alpha-alumina [R-3c, #167], Y–N complex (Y_{Al}–N_{O}), charge 0, spin 1/2, about C1 symmetry, nucleus: Al with 5 O at 1.86 to 2.01 Å and 1 N at 1.99 Å, 1.99 Å from the atom with the most spin | r2SCAN on HSE06 geometries | ²⁷Al CQ: -4.72 MHz | local spin population from Voronoi analysis: -0.001 electrons
wurtzite AlN [P63mc], Li on Al's site, charge -1, spin 1/2, about C3v symmetry, nucleus: Al with 4 N at 1.87 to 1.91 Å, 1.89 Å from the atom with the most spin, mean of 3 alike | r2SCAN on HSE06 geometries | ²⁷Al CQ: 5.30 MHz | local spin population from Voronoi analysis: -0.004 electrons